{"formula": "Ca₂BeP₂(130) surface", "sg": "Cmc2₁, no. 36", "xc": "the study of adsorption in HSE06+D4 (starting from r²SCAN's structures)", "ΔE_O* (HSE06+D4) [eV]": -0.46, "ΔE_S* (HSE06+D4) [eV]": -1.21, "oxygen adsorption energy minus sulfur adsorption energy using HSE06 with the D4 dispersion correction [eV]": 0.743}
{"formula": "AgAuS(100) surface", "sg": "P2₁/m, no. 11", "case": "slab: large", "xc": "the study of adsorption in HSE06+D4 (starting from r²SCAN's structures)", "ΔE_O* (HSE06+D4) [eV]": 2.64, "ΔE_S* (HSE06+D4) [eV]": 0.85, "oxygen adsorption energy minus sulfur adsorption energy using HSE06 with the D4 dispersion correction [eV]": 1.788}
{"formula": "HfCuGe(110) surface", "sg": "I4/mmm, no. 139", "xc": "the study of adsorption in HSE06+D4 (starting from r²SCAN's structures)", "ΔE_O* (HSE06+D4) [eV]": -1.188}
{"formula": "SrGa2As2", "sg": "P2/m", "case": "(210) surface", "xc": "the study of adsorption in HSE06+D4 (starting from r²SCAN's structures)", "ΔE_O* (HSE06+D4) [eV]": -0.21, "ΔE_S* (HSE06+D4) [eV]": -0.77, "oxygen adsorption energy minus sulfur adsorption energy using HSE06 with the D4 dispersion correction [eV]": 0.556}
{"formula": "ScTi₂N(100) surface", "sg": "Cmmm, no. 65", "xc": "the study of adsorption in HSE06+D4 (starting from r²SCAN's structures)", "ΔE_O* (HSE06+D4) [eV]": -3.46}
{"formula": "Cu₃SbTe₄(001) surface", "sg": "I4̄2m, no. 121", "xc": "the study of adsorption in HSE06+D4 (starting from r²SCAN+rVV10's structures)", "ΔE_O* (HSE06+D4) [eV]": 1.87, "ΔE_S* (HSE06+D4) [eV]": 0.66, "oxygen adsorption energy minus sulfur adsorption energy using HSE06 with the D4 dispersion correction [eV]": 1.21}
{"formula": "YCrB₄(211) surface", "sg": "Pbam, no. 55", "xc": "the study of adsorption in HSE06+D4 (starting from r²SCAN's structures)", "ΔE_O* (HSE06+D4) [eV]": -2.66, "ΔE_S* (HSE06+D4) [eV]": -2.98, "oxygen adsorption energy minus sulfur adsorption energy using HSE06 with the D4 dispersion correction [eV]": 0.323}
{"formula": "half-Heusler TiPtGe", "sg": "F-43m", "case": "(100) surface", "xc": "the study of adsorption in HSE06+D4 (starting from r²SCAN+rVV10's structures)", "ΔE_O* (HSE06+D4) [eV]": -1.19, "ΔE_S* (HSE06+D4) [eV]": -1.98, "oxygen adsorption energy minus sulfur adsorption energy using HSE06 with the D4 dispersion correction [eV]": 0.789}
{"formula": "HfNiGa", "sg": "P-62m", "case": "(11-21) surface", "xc": "the study of adsorption in HSE06+D4 (starting from r²SCAN's structures)", "remark": "on one of two sides that nearly tie", "ΔE_O* (HSE06+D4) [eV]": -2.52, "ΔE_N* (HSE06+D4) [eV]": -2.01, "nitrogen adsorption energy minus oxygen adsorption energy using HSE06 with the D4 dispersion correction [eV]": 0.52}
{"formula": "Zr₅Ge₃(101̄0) surface", "sg": "P6₃/mcm, no. 193", "xc": "the study of adsorption in HSE06+D4 (starting from r²SCAN's structures)", "ΔE_O* (HSE06+D4) [eV]": -3.688}
{"formula": "MgZr3C2", "sg": "P63/mmc", "case": "(0001) surface", "xc": "the study of adsorption in HSE06+D4 (starting from r²SCAN's structures)", "ΔE_O* (HSE06+D4) [eV]": -3.43}
{"formula": "Sc₂OsPb(001) surface", "sg": "P4/mmm, no. 123", "xc": "the study of adsorption in HSE06+D4 (starting from r²SCAN's structures)", "ΔE_O* (HSE06+D4) [eV]": -2.43}
{"formula": "Sc2GeTe", "sg": "R-3m", "case": "(10-14) surface", "xc": "the study of adsorption in HSE06+D4 (starting from r²SCAN's structures)", "ΔE_O* (HSE06+D4) [eV]": -0.89}
{"formula": "BTO(010) surface", "sg": "Amm2, no. 38", "xc": "the study of adsorption in HSE06+D4 (starting from r²SCAN's structures)", "ΔE_O* (HSE06+D4) [eV]": 2.88}
{"formula": "AgCdAlTe₃(010) surface", "sg": "Cm, no. 8", "xc": "the study of adsorption in HSE06+D4 (starting from r²SCAN+rVV10's structures)", "ΔE_O* (HSE06+D4) [eV]": 0.95, "ΔE_S* (HSE06+D4) [eV]": 0.10, "oxygen adsorption energy minus sulfur adsorption energy using HSE06 with the D4 dispersion correction [eV]": 0.853}
{"formula": "tin(II) telluride(100) surface", "sg": "Pnma, no. 62", "xc": "the study of adsorption in HSE06+D4 (starting from r²SCAN+rVV10's structures)", "ΔE_O* (HSE06+D4) [eV]": 1.90, "ΔE_S* (HSE06+D4) [eV]": 0.82, "oxygen adsorption energy minus sulfur adsorption energy using HSE06 with the D4 dispersion correction [eV]": 1.073}